Crystal	Space group	System	expt.	Functional	Remark	Result
SnHg3S4	P-43m, no. 215	+2% equibiaxial strain in (001)	-	HSE	-	calculated band gap 0.9 eV
InS	Pm-3m	-	InS (Pnnm): formation enthalpy -138.1 kJ/mol (298.15 K)	RPA@r2SCAN	-	formation energy -0.3 eV/atom
Nb2CrFe3	P63/mmc	+2.4% uniaxial strain along [0001]	-	rMGGAC	doubtful	net magnetic moment 1.0 μB/atom
ScBiO4	Cmmm, no. 65	+1% equibiaxial strain in (010)	-	GGA-PBEsol	doubtful: the gap is so narrow that the bands may be crossed or inverted	calculated smallest direct gap 0.138 eV
Y2ScZn6Al6	Fmmm, no. 69	uniaxial strain ε = -1.2% along [001]	-	PET-OMat-S (machine-learned potential)	-	energy relative to the unstrained cell 1.036 meV/atom; uniaxial stress, positive in tension -1.513 GPa
Zr2CoNi	Amm2, no. 38	-3% [001] uniaxial strain, lateral dimensions fixed	-	vdW-DF3-opt1	-	density of states within about 0.2 eV of the Fermi level 0.822 states/eV per atom; mean Fermi velocity 3.166 10⁵ m/s
HgSb2	P-3m1, no. 164	-	-	RPA@r2SCAN	-	formation energy 0.1 eV/atom
BaPb6	Cmcm	-	-	GGA-PBEsol	-	density of states within about 0.4 eV of the Fermi level 0.489 states/eV per atom
TiTaFeCo	F-43m, no. 216	-	-	EAM (force field)	-	lowest optical phonon at the zone centre (negative if imaginary) 178.6 cm⁻¹
CClF3	Cmc21	at 3 GPa	-	MS0	-	mean electron effective mass 2.45 m_e
HfTi3C3Si	R3m, no. 160	-	-	GGA-PBEsol	-	density of states within about 0.2 eV of the Fermi level 0.282 states/eV per atom
BaRhBiO6	P-31m, no. 162	-	-	r²SCAN	-	formation energy -1.4 eV/atom